Computed values

compound & space group & system & functional & remark & result \\
\hline
Na3AuGe5 & P-62m & face: (0 0 1) & a learned potential, on slabs that it relaxed and DFT didn't & - & weighted surface energy ⟨γ⟩ from the Wulff construction (slabs optimised with an ML potential, not with DFT) 0.54 J m⁻²; percentage area of the dominant form in the equilibrium habit, from slabs optimised with a machine-learned interatomic potential and not DFT 27 %; equilibrium crystal shape (ECS) flatness (slabs relaxed by ML potential, not DFT) 1; elongation of the Wulff construction from slabs optimized with a machine learning interatomic potential but not with DFT 1.04; Wulff shape sphericity (MLIP-relaxed slabs, no DFT relaxation) 0.96; {001} contribution to the surface area of the equilibrium crystal shape (ECS), from slabs optimized with an ML potential rather than DFT 0.00 % \\
tetragonal La₃RuSbSiO₂Cl & P4/nmm, No. 129 & - & r2SCAN+rVV10 & - & shear modulus 36 GPa; E-modulus 95 GPa \\
cubic palladium gallium boride Pd₆Ga₂B (111) surface & Fm3̄m, No. 225 & - & PBEsol & - & surface energy per unit area 1.41 J m⁻² \\
cubic lutetium ruthenium germanide Lu₃Ru₄Ge₁₃ (100) surface & Pm3̄n, No. 223 & - & PBEsol & - & surface energy per unit area 1.30 J m⁻² \\
orthorhombic Gd₃Al₄SiO₁₁N & F222, No. 22 & - & r2SCAN & - & enthalpy of formation -3.30 eV/atom \\
trigonal niobium tungsten rhenium nitride Nb₂WRe₅N₁₂ & P321, No. 150 & - & PBEsol & - & mass per unit volume 10.91 g/cm3; decomposition energy ΔEd (compound minus competing phases) 5 meV/atom; density of states at the Fermi energy 0.33 per eV per atom \\
BiRuO5 & P1 & - & r2SCAN+rVV10 & - & compression modulus 28 GPa \\
orthorhombic indium selenide In₂Se₃ & Fddd, No. 70 & - & r2SCAN+rVV10 & - & shallow-donor binding energy in the hydrogenic effective-mass approximation 13.9 meV; donor Bohr radius 13.6 angstrom; effective static dielectric constant seen by a point charge 34.4 \\
orthorhombic Na₂GeO₃ & Cmc2₁, No. 36 & - & PBEsol & - & enthalpy of formation -1.82 eV/atom \\
orthorhombic Zr₂IrAu₂In intermetallic & Amm2, No. 38 & (010) facet & LDA & - & surface energy per unit area 1.13 J m⁻² \\
monoclinic potassium thulium zirconium selenide KTmZrSe₄ & P2/c, No. 13 & - & G0W0@r2SCAN, before the exciton & 4f levels left out & calculated G0W0 band gap without excitonic effects 2.47 eV \\
monoclinic lutetium bismuth tantalum oxide Lu₁₂BiTa₃O₂₈ & P2, No. 3 & - & r2SCANh & - & calculated energy band gap 3.35 eV \\
trigonal aluminum chromium nitride Al₁₅CrN₁₆ & P3m1, No. 156 & - & r2SCAN & - & shear modulus 108 GPa; E-modulus 276 GPa \\
orthorhombic nickel vanadium oxide Ni₃V₂O₈ & Cmce, No. 64 & - & r2SCAN+U & - & enthalpy of formation -1.90 eV/atom \\
triclinic hafnium oxide Hf₁₂O₂₃ & P1, No. 1 & NSP calculation & r2SCAN & - & V/N 11.8 A^3/atom \\
CsAuTe & R-3 & (10-11) surface & r2SCAN+rVV10 & - & surface energy per unit area 0.23 J m⁻² \\